First-principles data

With DFT (PBEsol), we obtain for S substituting for N (site 1 of 2) in Ti8CN3 in P-4m2 (1 in 6) an average DOS within approximately ±0.4 eV of the Fermi level of 0.540 states/eV per atom.

With DFT (PBEsol), we obtain for FeCoNi in P4/mmm a transverse elastic wave velocity in the polycrystal of 3.313 km s⁻¹ and a θD from elastic constants of 501.0 K.

Calculations on Sc3AsTe in P21/m with r²SCAN+SOC yield an E_form of -1.19 eV atom⁻¹.

Calculations on lutetium replacing strontium (Lu_Sr) in SrS3 (strontium trisulfide) in Aea2 (12.5% Lu) with PBEsol+D3(BJ) yield a calculated widest band gap in the vicinity of the Fermi level of 0.363 eV and a calculated HOMO-LUMO gap of 0.000 eV.

With r2SCAN meta-GGA, we obtain for a (100) slab of RuNiBaGe2 in I-4m2 (6.1 Å film) an average distance from each atom to its closest neighbor of 2.536 Å, a separation of the film's two opposite outermost atomic planes of 4.755 Å and a min. internuclear distance of 2.267 Å.

Calculations on Ni4MnSi5Ge in Cm with r2SCAN meta-GGA yield a magnetic moment per atom of 0.38 μB/atom.

Calculations on the (10-10) surface of Sc3CoAl3Sn2 in P-62m (12.0 Å film) with HSE06 hybrid DFT yield a calculated band gap of 0.00 eV.

With HSE06 hybrid DFT, we obtain for the (001) surface of TiCo4Ge6 in I-42m (12.7 Å film) an E_vac − EF of 5.00 eV.

With DFT (PBEsol), we obtain for Cd2GeSe4 in I-42m a lowest optical-branch frequency at the BZ center (negative for an imaginary mode) of 51.82 cm^-1.

Calculations on PdLa4PS2 in P2/m with DFT (PBEsol) yield a θD from elastic constants of 268.7 K.

Calculations on the (11-20) surface of ScZrP2 in R-3m (3.7 Å film) with r2SCAN meta-GGA yield a calculated band gap of 0.00 eV.

Calculations on a neutral silver-on-aluminum antisite (Ag_Al) (next to 7 Ag and 1 Al) in Al3Ag7Ca2 in P2/m (24-atom cell) with DFT-LDA yield an average DOS within approximately ±0.4 eV of the Fermi level of 0.406 states/eV per atom.

With HISS, we obtain for a (010) slab of Hf2N2Se in Immm (12.3 Å film) an electron affinity χ of 2.52 eV.

With r²SCAN+rVV10, we obtain for a (11-20) slab of YLi2RbCl6 in R-3 (9.7 Å film) an ionization potential of 7.49 eV.

Calculations on Pt8Fe2Mn in C2/m with DFT-LDA yield a magnetic moment per atom of 1.08 μB/atom.

Calculations on indium replacing manganese (In_Mn) in AlFe2Mn in I4/mmm (1 in 8) with PBEsol+DMFT yield a largest long-lived d-shell local moment in the paramagnetic state of 2.403 μB and a maximum instantaneous local moment of a d shell of 2.845 μB.